PBEsol on r2SCAN+rVV10 geometries predicts that Lu/Ta co-substituted rutile TiO₂ (1 Lu and 1 Ta per 8 f.u., each replacing one Ti) (most stable of the configurations tested, unstressed, monoclinic Cm, axes as in ideal rutile with a ≤ b) (remark: not checked against measurements) has a mean Born effective charge of Ta along a of 7.02 e, a mean Born effective charge of Ta along b of 7.02 e, a mean Born effective charge of Ta along c of 8.56 e, a mean Born effective charge of O along a of -2.90 e, a mean Born effective charge of O along b of -2.90 e and a mean Born effective charge of O along c of -3.46 e. BEEF-vdW on rev-vdW-DF2 geometries predicts that an ordered monolayer of the alcohol C12H26O (R-OH → RO* + ½ H2, R = dodecyl) on (111) face of bare copper (packing density 3.64 molecules/nm², 1 per supercell) (remark: this kind of calculation missed its lab check; such changes were mostly too negative) has a change in work function on coating of -1.38 eV.